C19H13IN2O2 (No. 4) | r²SCAN+rVV10 shifted to the HSE06 gap | long-wavelength refractive index 1.89 | high-frequency dielectric constant ε_∞ 3.56 | optical constant n at 589 nm 1.97 | Δn(λ → ∞) 0.315 | birefringence at 589 nm 0.393 | reciprocal dispersive power 13
TmPdIn (No. 189) | DFT (r2SCAN) | shortest Pd–In bond length 2.74 angstrom | shortest Tm–Pd bond length 2.98 angstrom
CaFe2O2(PO4)2 (No. 70) | r²SCAN+U | heat of formation -2.19 eV atom⁻¹
BaAgZnBi2 (I-4m2) | r²SCAN+rVV10 | ratio of absorption cross-section to particle volume for a small sphere suspended in water at wavelengths of 400 to 700 nm 12 μm²/μm³ | ratio of absorption cross-section to particle volume for a small sphere suspended in water at wavelengths of 700 to 1350 nm 7.4 μm²/μm³
Ba2FeSe3 (Pnma) | DFT (r2SCAN) | site-averaged Fe spin moment (incl. induced contributions) 3.93 Bohr magnetons
SrYGa3 (Cmcm) | DFT (r2SCAN) | L* 73 | a* 3 | b* coordinate in CIELAB colour space 6 | C*_ab 7
Tl4CeU3S12 (No. 229) | r²SCAN+rVV10 | heat of formation -1.19 eV atom⁻¹
Ga2S3 (No. 8) | hybrid DFT (HSE06) | computed direct band gap 2.64 eV | computed band gap in the presence of spin-orbit coupling 2.64 eV; vs expt.: Ga2S3 (Cc): band gap 3.2 eV
stannite Cu2MgSnS4 | DFT (r2SCAN) | hole effective mass in the ab plane 0.85 m0 | hole effective mass along the c axis 1.4 m0
NpGa4 (No. 74) | DFT (r2SCAN) | elastic shear modulus 49.6 GPa | E-modulus 123 GPa | Poisson's ratio σ 0.24 | volumetric mass density 9.05 g/cc | bulk modulus under hydrostatic loading 77.8 GPa | A^U 0.17
PbPaVO5 (C2/c) | hybrid DFT (HSE06) | computed E_g 2.05 eV
Ta2NiRu (No. 139) | DFT (r2SCAN) | ρλ product along the least favorable axis 16.2 ×10⁻¹⁶ Ω m²